Simulation summary

Calculations on As4Cu2Mg2Sr3 (P-3m1) with LDA+SOC (remark: doubtful: the gap is so narrow that the bands may be inverted) yield an electron band mass of 0.61 mₑ.

With LDA, we obtain for Cs3Na4RbSe2Te2 (I4mm) an electron band mass of 0.24 mₑ.

Calculations on Cs2I4S (I4/mmm) with HISS yield an electron band mass of 0.58 mₑ.

With rVV10, we obtain for O2P4S2SeTe (Cm) an electron band mass of 0.22 mₑ.

With HLE16, we obtain for In3Sc3Se8Zr (R-3m) (remark: doubtful) an electron band mass of 0.96 mₑ.

With r²SCAN+D3(BJ), we obtain for CdGeK2O4 (I-4) an electron band mass of 0.41 mₑ.

Calculations on KMg4Sb3 (P4/mmm) with HSE06 yield an electron band mass of 0.38 mₑ.

With HSE06, we obtain for PbScO2F (P21/m) an electron band mass of 0.82 mₑ.

Calculations on Cu2GaS4Sc (I-42m) with MVS yield an electron band mass of 0.90 mₑ.

With r2SCAN, we obtain for Hf2PtS8Zr (C2/m) (remark: doubtful) an electron band mass of 0.43 mₑ.

Calculations on Cd2Se3TeZn2 (R3m) with mTASK yield an electron band mass of 0.16 mₑ.

With PBEsol+U, we obtain for CsK2RbSb2Zn (R3m) an electron band mass of 0.24 mₑ.

Calculations on BaZn2MgSi2O8 (P-3) with LDA yield an electron band mass of 0.38 mₑ.

Calculations on Al3Ga2P3Se3 (Pmm2) with SCAN+rVV10 yield an electron band mass of 0.40 mₑ.

With PBEsol, we obtain for AuNaRbSb (Ama2) (remark: doubtful) an electron band mass of 0.29 mₑ.

Calculations on FNa2SbSr (P4/mmm) with AK13 yield an electron band mass of 0.32 mₑ.

Calculations on Mg7O8Sr (P3m1) with HSE06 yield an electron band mass of 0.36 mₑ.

With r2SCAN, we obtain for Cd4SSe2Te (I-4) an electron band mass of 0.10 mₑ.

Calculations on Cd3Se4Sn (I-42m) with r2SCAN (remark: doubtful) yield an electron band mass of 0.80 mₑ.

Calculations on Br3Cl3LiNa5 (P1) with WC yield an electron band mass of 0.45 mₑ.

With PBEsol, we obtain for lithium hexafluorotitanate (Li2TiF6) (P-31m) (remark: doubtful) an electron band mass of 9.06 mₑ.

With PBEsol, we obtain for CdAlPSe (R3m) an electron band mass of 0.12 mₑ.

Calculations on Br5ClInSr2Tl (P1) with r2SCAN yield an electron band mass of 1.06 mₑ.

With AM05, we obtain for Br2O2Sr2Zn (C2/m) an electron band mass of 0.35 mₑ.

With mTASK, we obtain for HfPRh (F-43m) an electron band mass of 0.30 mₑ.

Calculations on magnesium molybdate (MgMoO4) (I41/amd) with r2SCAN yield an electron band mass of 1.61 mₑ.

With r2SCAN, we obtain for CdHgZn2S4 (I-42m) an electron band mass of 0.15 mₑ.

With LDA, we obtain for CdAl2Se3Te (P1) an electron band mass of 0.17 mₑ.

With LAK, we obtain for Ag2Ga2SeTe3 (C2) an electron band mass of 0.10 mₑ.

Calculations on Ge2O6Zr (P-31m) with LDA (remark: doubtful) yield an electron band mass of 0.84 mₑ.

With SCAN+rVV10, we obtain for InSSeY (R3m) (remark: doubtful) an electron band mass of 0.95 mₑ.

Calculations on CdKP (P-6m2) with PBEsol+D3(BJ) yield an electron band mass of 0.06 mₑ.